Calculated properties

Q: What does r2SCANh give for Cu₄TiTe₄ (I4̄2m)?
A: The formation energy is -0.4 eV/atom.

Q: What does r2SCAN meta-GGA give for thortveitite-type Sc₂Ge₂O₇?
A: The modulus of rigidity (G) is 61 GPa and the modulus of elasticity in tension is 161 GPa.

Task: estimate the HSE06 hybrid DFT result for BaBi₆O₄(PO₄)₄ (P1̄).
Answer: formation energy -2.0 eV/atom

Q: What does r2SCAN meta-GGA give for the (10-12) surface of TbNiSiH2 (P63/mmc) (no spin)?
A: The WF is 4.0 eV.